Simulation summary

Formula; System; Functional; Remark; D(0 K) [eV]
gas-phase dissociation SiH2Et2⁺ → SiH2Et⁺ + C2H5; -; ωB97M-V//ωB97X-D3(BJ); not checked against measurements; 1.34
gas-phase dissociation SnCl(OEt)⁻ → SnCl + OEt⁻; -; ωB97M-V//ωB97X-D3(BJ); not checked against measurements; 2.90
gas-phase dissociation Me-amd⁺ (rearranged) → CH3NC(CH3)N + CH3⁺; parent molecule: the neutral radical of the N,N'-dimethylacetamidinato ligand; ωB97M-V//ωB97X-D3(BJ); not checked against measurements; 4.72
gas-phase dissociation Si(iPr)Cl3⁺ → SiCl3⁺ + iPr; -; ωB97M-V//ωB97X-D3(BJ); not checked against measurements; 1.82
the gas-phase dissociation HfCl4(NHMe2)⁺ (in loosely held pieces) → HfCl3(NHMe2) + Cl⁺; -; ωB97M-V//ωB97X-D3(BJ); not checked against measurements; 9.15
gas-phase dissociation Pt(MeCp)Me2⁻ → Pt(MeCp)Me + CH3⁻; -; ωB97M-V//ωB97X-D3(BJ); "not checked against measurements; a ground state's spin is unsure"; 4.11
dissociation of SbClBr⁻ into SbBr⁻ and Cl in the gas phase; -; ωB97M-V//ωB97X-D3(BJ); "not checked against measurements; a ground state's spin is unsure"; 3.46
reaction IrClBr⁺(g) → IrCl(g) + Br⁺(g); -; ωB97M-V//ωB97X-D3(BJ); "not checked against measurements; includes a large, rough spin-orbit shift; a ground state's spin is unsure"; 5.12
gas-phase dissociation Ta(NtBu)Br⁺ → Ta(NtBu) + Br⁺; -; ωB97M-V//ωB97X-D3(BJ); "not checked against measurements; includes a large, rough spin-orbit shift"; 8.57
gas-phase dissociation LaCl2(NEtMe)⁺ → LaCl2 + NEtMe⁺ (rearranged); -; ωB97M-V//ωB97X-D3(BJ); not checked against measurements; 1.52
gas-phase dissociation BMe(OEt)⁺ → B(OEt)⁺ + CH3; -; ωB97M-V//ωB97X-D3(BJ); not checked against measurements; 5.69
gas-phase dissociation Ru(EtCp)Me⁻ → RuMe + EtCp⁻; -; ωB97M-V//ωB97X-D3(BJ); "not checked against measurements; a ground state's spin is unsure"; 2.61
dissociation of NbO₂Br⁻ into NbO₂⁻ and Br in the gas phase; -; ωB97M-V//ωB97X-D3(BJ); "not checked against measurements; spin-contaminated"; 4.79
gas-phase dissociation SiBr(OMe)3⁻ → SiBr(OMe)2 + OCH3⁻; -; ωB97M-V//ωB97X-D3(BJ); "not checked against measurements; the ion is at best metastable"; 3.24
gas-phase dissociation Ir(chd)⁺ → Ir + chd⁺; chd: 1,3-cyclohexadiene; ωB97M-V//ωB97X-D3(BJ); "not checked against measurements; unsure, as CCSD(T) disagrees; includes a large, rough spin-orbit shift"; 4.04
reaction ReCl₂⁺(g) → ReCl(g) + Cl⁺(g); -; ωB97M-V//ωB97X-D3(BJ); "not checked against measurements; a ground state's spin is unsure"; 8.36
gas-phase dissociation InMe2(SiH3)⁻ → InMe(SiH3) + CH3⁻; -; ωB97M-V//ωB97X-D3(BJ); not checked against measurements; 3.28
gas-phase dissociation AlCl(SMe)⁻ → Al(SMe) + Cl⁻; -; ωB97M-V//ωB97X-D3(BJ); not checked against measurements; 1.79
gas-phase dissociation NbEtF4⁻ → NbEtF3 + F⁻; -; ωB97M-V//ωB97X-D3(BJ); not checked against measurements; 3.69
dissociation of SnCl(OH)₂⁻ into Sn(OH)₂⁻ and Cl in the gas phase; -; ωB97M-V//ωB97X-D3(BJ); not checked against measurements; 4.76
the gas-phase dissociation SO2F⁺ → SO2⁺ + F; -; ωB97M-V//ωB97X-D3(BJ); not checked against measurements; 3.52
gas-phase dissociation AlF3(py)⁺ → AlF3⁺ + pyridine; py: pyridine; ωB97M-V//ωB97X-D3(BJ); not checked against measurements; 5.43
gas-phase dissociation PH(tBu)⁺ (rearranged) → P(tBu) + H⁺; -; ωB97M-V//ωB97X-D3(BJ); not checked against measurements; 10.05
gas-phase dissociation SnMeI2⁺ → SnI2 + CH3⁺; -; ωB97M-V//ωB97X-D3(BJ); not checked against measurements; 3.58
reaction CHFI⁺(g) → CFI⁺(g) + H(g); -; ωB97M-V//ωB97X-D3(BJ); not checked against measurements; 4.59
the gas-phase dissociation BCl2(NEt2)⁻ → BCl(NEt2) + Cl⁻; -; ωB97M-V//ωB97X-D3(BJ); "not checked against measurements; the ion is at best metastable; a dipole-bound anion wouldn't show in this basis"; 0.93
reaction GaHCl₂⁺(g) → GaHCl⁺(g) + Cl(g); -; ωB97M-V//ωB97X-D3(BJ); not checked against measurements; 0.91
the gas-phase dissociation InMe(OH)2⁻ → In(OH)2 + CH3⁻; -; ωB97M-V//ωB97X-D3(BJ); not checked against measurements; 3.40
gas-phase dissociation NiH(dmap)⁺ → NiH + dmap⁺ (rearranged); dmap: 1-dimethylamino-2-propoxo; ωB97M-V//ωB97X-D3(BJ); not checked against measurements; 0.37
bond cleavage in isolated Ir(CO)₃(NO)⁻ giving Ir(CO)₃⁻ + NO; -; ωB97M-V//ωB97X-D3(BJ); not checked against measurements; 0.76
gas-phase dissociation InCl(NMe2)2⁻ → InCl(NMe2)⁻ + NMe2; -; ωB97M-V//ωB97X-D3(BJ); not checked against measurements; 0.94
the gas-phase dissociation C2F5CN⁺ (much stretched) → C2F5 + CN⁺; parent molecule: pentafluoropropionitrile; ωB97M-V//ωB97X-D3(BJ); "not checked against measurements; DFT may falsely share the charge between the ion's pieces"; 6.56